Computed values

With DFT (r2SCAN), we obtain for an O atom (bonded to 3 Zn; to 4 Zn without the defect; 1.76 Å from the defect) at interstitial H (charge -1; as a hydroxyl; nearest metals Zn at 2.4 Å, Zn at 2.4 Å, Zn at 2.4 Å, Zn at 2.9 Å and Zn at 3.0 Å) in amorphous InGaZnO4 (remark: not checked against measurements; a learned potential made the glass; metals trap two of the electrons, and in HSE06 such forms are almost never as stable as charge +1; includes a lasting rearrangement of the glass; without the cell's charged background, about 0.2 eV higher per unit of positive charge; with the core hole its sign may differ) an O 1s binding energy shift in the initial-state approximation, relative to the O mean in the pristine film of -0.61 eV and an initial-state contribution to the O 1s binding energy shift, referenced to the same atom with no defect present of -0.61 eV.

With DFT (r2SCAN), we obtain for an O atom (bonded to 2 In and 1 Ga; 2.49 Å from the defect) at interstitial H (charge -1; as H on metal; nearest metals Zn at 1.7 Å, Zn at 1.8 Å, In at 2.1 Å, In at 3.1 Å and In at 3.3 Å) in amorphous In-Ga-Zn oxide (In:Ga:Zn = 2:1:1) (remark: not checked against measurements; a learned potential made the glass; usually not the lowest form at this charge; without the cell's charged background, about 0.2 eV higher per unit of positive charge; with the core hole its sign may differ) an O 1s binding energy shift in the initial-state approximation, relative to the O mean in the pristine film of -0.71 eV and an initial-state contribution to the O 1s binding energy shift, referenced to the same atom with no defect present of -0.08 eV.

With DFT (r2SCAN), we obtain for an O atom (bonded to 2 In and 2 Ga; 3.99 Å from the defect) at an O vacancy (charge 0; the missing O was bonded to 2 In and 1 Ga; nearest metals In at 2.2 Å, In at 2.3 Å, Ga at 2.9 Å, In at 3.0 Å and Zn at 3.4 Å) in amorphous In-Ga-Zn oxide (In:Ga:Zn = 2:3:1) (remark: not checked against measurements; a learned potential made the glass; it may ionize in a larger cell; with the core hole its sign may differ) an O 1s binding energy shift in the initial-state approximation, relative to the O mean in the pristine film of 0.35 eV and an initial-state contribution to the O 1s binding energy shift, referenced to the same atom with no defect present of 0.14 eV.

With DFT (r2SCAN), we obtain for an O atom (bonded to 1 In and 3 Zn; to 2 In and 2 Zn without the defect; 3.89 Å from the defect) at interstitial H (charge +1; as a hydroxyl; nearest metals Zn at 2.4 Å, Zn at 2.4 Å, In at 2.6 Å, Zn at 2.8 Å and Zn at 2.9 Å) in a-In–Ga–Zn–O with cation ratio In:Ga:Zn = 3:1:1 (remark: not checked against measurements; a learned potential made the glass; without the cell's charged background, about 0.2 eV higher per unit of positive charge; with the core hole its sign may differ) an O 1s binding energy shift in the initial-state approximation, relative to the O mean in the pristine film of 0.27 eV and an initial-state contribution to the O 1s binding energy shift, referenced to the same atom with no defect present of 0.38 eV.

With DFT (r2SCAN), we obtain for an O atom (of a hydroxyl; neighbours Ga at 1.97 Å (which has 5 O), Ga at 1.99 Å (5 O), Zn at 2.37 Å (5 O); H at 0.990 Å; 0.99 Å from the defect) at interstitial H (charge +1; as a hydroxyl; nearest metals Ga at 2.3 Å, Ga at 2.5 Å, Ga at 2.5 Å, In at 2.6 Å and Zn at 3.0 Å) in a-In–Ga–Zn–O with cation ratio In:Ga:Zn = 2:2:1 (remark: not checked against measurements; a learned potential made the glass; without the cell's charged background, about 0.2 eV higher per unit of positive charge; with the core hole its sign may differ) an O 1s binding energy shift in the initial-state approximation, relative to the O mean in the pristine film of 0.83 eV and an initial-state contribution to the O 1s binding energy shift, referenced to the same atom with no defect present of 1.53 eV.